First-principles data

Task: estimate the r2SCAN+rVV10 result for the Sr4Mg3Ag (110) surface in P4/mmm (5.7 Å film).
Answer: work function φ 2.67 eV

Task: estimate the DFT (r2SCAN) result for the Au3Sb2 (010) surface in Pbam (12.6 Å film) (remark: doubtful).
Answer: work function φ 4.64 eV

Task: estimate the hybrid DFT (HSE06) result for the MgZr3Pt2PdIn2 (010) surface in Amm2 (13.1 Å film).
Answer: work function φ 4.09 eV

Q: What does DFT (r2SCAN) give for the Mg5Au6Ga (001) surface in Immm (20.8 Å film)?
A: The work function φ is 4.07 eV.

Q: What does hybrid DFT (HSE06) give for the PtBi2Se (11-20) surface in R-3m (7.9 Å film)?
A: The work function φ is 4.32 eV.

Q: What does hybrid DFT (HSE06) give for the Sc3As2S (001) surface in Immm (11.3 Å film)?
A: The work function φ is 3.95 eV.

Q: What does DFT (r2SCAN) give for the BaPdZn2 (001) surface in Cmcm (11.3 Å film)?
A: The work function φ is 3.46 eV.

Task: estimate the HSE06+D3(BJ) result for a free-standing 2D crystal of ordered MoSe0.5Te1.5 in Pm (2 layers) (remark: doubtful).
Answer: work function φ 4.48 eV

Task: estimate the DFT (PBEsol) result for the FePdNi (100) surface in I4mm (3.9 Å film).
Answer: work function φ 4.54 eV

Task: estimate the DFT (PBEsol) result for the VCo8 (110) surface in I4/mmm (10.4 Å film) (remark: doubtful).
Answer: work function φ 4.74 eV

Q: What does BEEF-vdW give for the (110) surface of Pd4Cu5 in I4/mmm (17.0 Å film)?
A: The work function φ is 5.00 eV.

Task: estimate the HSE06+D3(BJ) result for a free-standing 2D crystal of SbP in P-1 (2 layers) (remark: doubtful).
Answer: work function φ 4.52 eV

Task: estimate the hybrid DFT (HSE06) result for the Pt4Cu3Sn (100) surface in I4/mmm (6.0 Å film).
Answer: work function φ 4.84 eV

Task: estimate the DFT (r2SCAN) result for the (010) surface of Li2PtO3 in C2/m (4.5 Å film).
Answer: work function φ 5.01 eV

Task: estimate the DFT (PBEsol) result for selenium at the bismuth position (SeBi) in a sheet of CuZnBi (1 in 8) (remark: doubtful).
Answer: work function φ 3.95 eV

Q: What does DFT (PBEsol) give for the Mn2Fe (100) surface in C2/m (4.3 Å film)?
A: The work function φ is 4.54 eV.

Task: estimate the HSEsol result for a (10-10) film of Ca2Ag (about 7 Å thick, with Mg for the outermost Ca).
Answer: work function φ 3.15 eV

Q: What does DFT (PBEsol) give for the Cs5CuBi2 (10-10) surface in R-3m (5.6 Å film)?
A: The work function φ is 1.73 eV.

Q: What does HISS give for the Ti4Al5 (110) surface in I4/mmm (6.1 Å film)?
A: The work function φ is 4.38 eV.

Task: estimate the DFT (PBEsol) result for the (11-20) surface of MgTi5 in P-6m2 (5.8 Å film).
Answer: work function φ 3.38 eV

Q: What does DFT-LDA give for the TiV2 (10-10) surface in P6_3/mmc (8.7 Å film)?
A: The work function φ is 4.17 eV.

Q: What does hybrid DFT (HSE06) give for the AuAg4 (110) surface in I4/mmm (8.1 Å film)?
A: The work function φ is 4.10 eV.

Q: What does DFT (r2SCAN) give for the AuCu2Zn (100) surface in I4/mmm (5.6 Å film)?
A: The work function φ is 4.57 eV.

Q: What does DFT (PBEsol) give for the Pt2PdNi4 (11-20) surface in R3m (5.3 Å film)?
A: The work function φ is 4.97 eV.

Q: What does HSE12s give for the (100) surface of BaVAs2O8 in C2/m (12.3 Å film) (remark: doubtful: this k-mesh is coarse for a metal)?
A: The work function φ is 6.55 eV.

Task: estimate the r2SCAN+D3(BJ)-ATM result for the Ti6C2O (001) surface in P4_2/mnm (9.2 Å film).
Answer: work function φ 3.15 eV

Task: estimate the r2SCAN+SOC result for the (110) surface of V8Ru in I4/mmm (6.3 Å film).
Answer: work function φ 4.89 eV

Q: What does DFT (r2SCAN) give for a (100)-oriented film of TiPt8 (about 8 Å thick, with Ni for the outermost Pt) (remark: doubtful)?
A: The work function φ is 4.42 eV.

Task: estimate the DFT (r2SCAN) result for the PdIn2 (111) surface in Fm-3m (14.7 Å film).
Answer: work function φ 4.16 eV

Q: What does hybrid DFT (HSE06) give for a (110)-oriented film of RuCuZn2 (about 8 Å thick, with Ag for the outermost Cu) (remark: doubtful)?
A: The work function φ is 4.51 eV.

Q: What does DFT (PBEsol) give for the Pt4PdZn5 (110) surface in P4/mmm (6.0 Å film)?
A: The work function φ is 4.84 eV.

Q: What does DFT-LDA give for the (110) surface of Sc2IrPt in P4/mmm (4.5 Å film)?
A: The work function φ is 3.64 eV.